Calculated properties

crystal	symmetry	case	method	remark	result	expt.
fluorite-type PtIn₂	-	Co_{In} defect, site fraction 1/16	MACE-MPA-0 (machine-learned potential)	-	substitutional energy 1.8 eV	-
orthorhombic BeSiN2	Pna21	(100) surface, 5.0 Å film	HSE06 hybrid DFT	-	E_vac − E_VBM 6.5 eV	-
CaIn2Te2S2	C2	-	DFT (PBEsol)	-	hole eff. mass (directional harmonic avg.) 1.182 mₑ	-
ordered Sc₀.₁₂₅In₀.₇₅Al₀.₁₂₅N	C2/m	V_{In}⁰ defect (site 2 of 3), periodic cell with 32 atoms	r2SCAN+rVV10	-	calculated largest gap near E_F 0.701 eV; calculated E_gap (HOMO-LUMO) 0.000 eV	-
ordered Mo₀.₅W₀.₅SSe	P2/m	-	DFT-LDA	doubtful: it includes the strain energy of another functional's geometry	mixing energy relative to WSSe and MoSSe in the Pnnm structure -1.803 meV/atom	-
RhPdBi₄ (101) surface	P4/mmm	t_film = 7.7 Å	HSE12s	-	calculated electronic band gap 0.0 eV	-
Cs₂CdGeTe₄ (100) surface	I4̄2m	t_film = 9.0 Å	WC	doubtful: it includes the strain energy of another functional's geometry	surface energy σ 0.2 J/m²	-
MgGaAlSe₂S₂	C2	-	r2SCAN meta-GGA	-	atomic volume 24 Å³ per atom	-
CsTl2NbTe4	I-42m	(001) surface, 4.5 Å film	r2SCAN+D3(BJ)	-	surface energy σ 0.2 J/m²	-
W₅Al₂C₃	R3̄m	Re_{W} defect (site 3 of 3), site fraction 1/20	MACE-MPA-0 (machine-learned potential)	-	substitutional energy 0.0 eV	-
BaCrS3	P63/mmc	(10-10) surface, 22.8 Å film	r2SCAN meta-GGA	-	total magnetic moment per atom 0.4 μ_B/atom	-
cubic BaZrO₃	Pm3̄m	-	HSE06@PBE	-	calculated largest gap near E_F 5.026 eV; calculated E_gap (HOMO-LUMO) 5.026 eV	band gap 5.3 eV (cubic perovskite)
Cu₂Sn₃	-	(0001) thin film, thickness ≈ 8 Å	rev-vdW-DF2	-	workfunction 4.3 eV	-
SrAu₂Ag₂	I4/mmm	Pd_{Ag} defect, site fraction 1/10	rev-vdW-DF2	doubtful: it includes the strain energy of another functional's geometry	substitutional energy -0.2 eV	-
Au₂GeBi₂ (010) surface	P1̄	t_film = 12.0 Å	DFT (PBEsol)	-	workfunction 4.1 eV	-
Rb₂PdHg₂Cl₈	C2/m	S_{Cl} defect (1-fold site), site fraction 1/16	DFT (PBEsol)	-	total magnetic moment per cell 1 μ_B; highest spin magnetic moment among all atomic sites 0.336 μ_B	-
1T-HfSe2	P-3m1	Ru substituting for Hf, 11.1% Ru	rVV10	doubtful: the moment doesn't fit the electron count, so bands are partly filled on this k-mesh	total magnetic moment per cell 1.654 μ_B; highest spin magnetic moment among all atomic sites 0.852 μ_B	-
Mo₂As₂P	Imm2	-	DFT (PBEsol)	-	atomic volume 17 Å³ per atom	-
Cs₂CoF₆	Fm3̄m	-	WC	-	mean density of states in a window of roughly ±0.4 eV centred on E_F 0.484 states/eV per atom; spin polarization near the Fermi level -92.33 %; highest spin magnetic moment among all atomic sites 0.797 μ_B	-
Sc2IrAl	P4/mmm	-	PET-OMat-S (machine-learned potential)	-	atomic volume 18 Å³ per atom	-
chalcopyrite CdSnP₂	-	Pb_{Cd} defect, site fraction 1/8	r2SCAN meta-GGA	-	substitutional energy 1.7 eV	-
Hf3Zr2TiN6	P-3m1	C substituting for N (site 2 of 3), 1 in 24	r2SCAN+D3(BJ)	-	mean density of states in a window of roughly ±0.4 eV centred on E_F 0.316 states/eV per atom	-
Ta₂NbNi₃Al₆	Cm	-	LAK	-	mean density of states in a window of roughly ±0.4 eV centred on E_F 0.579 states/eV per atom	-
CoAg₃Zn₄ (110) surface	P4/mmm	t_film = 10.1 Å	DFT (PBEsol)	-	surface energy σ 1.4 J/m²	-